compound & symmetry & system & theory & remark & ¹⁷O principal hyperfine coupling constant (smallest in magnitude) [MHz] & principal component of A(¹⁷O) with the second-largest magnitude [MHz] & ¹⁷O HFC principal value Aii (greatest in magnitude) [MHz] & core-polarisation term of the isotropic ¹⁷O HFCC [MHz] \\
\hline
HfO2 & Pca21 & Sc on Hf's site, charge 0, spin 1/2, about C1 symmetry, nucleus: O with 1 Sc at 2.16 Å and 2 Hf at 2.24 to 2.25 Å, with the most spin & hybrid DFT (HSE06) & a lower, rearranged state exists; the electron may be partly the host's own & 74.9 & 75.9 & -293 & 105 \\
α-quartz germanium dioxide & P3_121, No. 152 & complex formed by nitrogen replacing oxygen and nitrogen replacing oxygen (N_O–N_O), charge +1, spin 1/2, about C1 symmetry, nucleus: O with 2 Ge at 1.73 to 1.75 Å, 2.72 Å from the atom with the most spin & hybrid DFT (HSE06) & - & -17.8 & -18.1 & -23.9 & 0.93 \\
HfZrO4 & Pc & La on Hf's site next to La on Zr's site, polar orthorhombic phase, Hf and Zr in alternate (001) planes, charge -1, spin 1/2, about C1 symmetry, nucleus: O with 2 Hf at 2.14 to 2.21 Å, 1 O at 2.26 Å and 1 Zr at 2.26 Å, with the most spin & hybrid DFT (HSE06) & this charge is never the stable one; the defect's images may have set the spin's place & 27.2 & 28.6 & -237 & 76.0 \\
α-Al2O3 & R-3c & Ge on Al's site next to N on O's site, charge -1, spin 1/2, about C1 symmetry, nucleus: O with 3 Al at 1.79 to 1.91 Å, 2.39 Å from the atom with the most spin & hybrid DFT (HSE06) & this charge is never the stable one & -68.8 & -68.8 & -111 & 10.4 \\
cubic Y2O3 & Ia-3 & N on O's site next to N on O's site, charge +1, spin 1/2, about C2 symmetry, nucleus: O with 4 Y at 2.21 to 2.34 Å, 3.07 Å from the atom with the most spin, mean of 2 alike & hybrid DFT (HSE06) & - & 0.23 & 0.71 & 0.85 & -0.09 \\
alpha-quartz SiO2 & P3221 & C on O's site next to interstitial Li, charge 0, spin 1/2, about C1 symmetry, nucleus: O with 2 Si at 1.60 Å, 2.79 Å from the atom with the most spin & hybrid DFT (HSE06) & - & -0.21 & -0.34 & -9.68 & 2.30 \\
monoclinic gallium oxide & - & complex formed by carbon replacing oxygen and sulfur replacing oxygen (C_O–S_O), charge +1, spin 1/2, on the O site with 3 Ga at a mean 1.91 Å and the O site with 3 Ga at a mean 1.91 Å, about C1 symmetry, nucleus: O with 3 Ga at 1.84 to 1.92 Å, 2.9 Å from the atom with the most spin & hybrid DFT (HSE06) & this charge is never the stable one & -8.23 & -8.35 & -23.1 & 3.80 \\
monoclinic ZrO2 & P21/c & La on Zr's site next to Ti on Zr's site, charge 0, spin 1/2, about C1 symmetry, nucleus: O with 1 Ti at 1.89 Å, 1 Zr at 2.14 Å, 1 O at 2.16 Å and 1 La at 2.50 Å, 2.16 Å from the atom with the most spin & hybrid DFT (HSE06) & a lower, rearranged state exists & -2.28 & -3.50 & -161 & 46.0 \\
hafnon (hafnium silicate) & - & complex formed by fluorine replacing oxygen and the oxygen vacancy (F_O–V_O), charge 0, spin 1/2, about Cs symmetry, nucleus: O with 1 Si at 1.63 Å and 2 Hf at 2.12 to 2.25 Å, 3.03 Å from the atom with the most spin, mean of 2 alike & hybrid DFT (HSE06) & this charge is never the stable one & -22.2 & -22.5 & -41.0 & 4.61 \\
MgO (magnesium oxide) & Fm-3m, No. 225 & vanadium replacing magnesium, charge +1, spin 1, about D4h symmetry, nucleus: O with 1 V at 2.08 Å and 5 Mg at 2.11 to 2.14 Å, 2.08 Å from the atom with the most spin, mean of 2 alike & hybrid DFT (HSE06) & - & -0.80 & -0.80 & 4.36 & 1.49 \\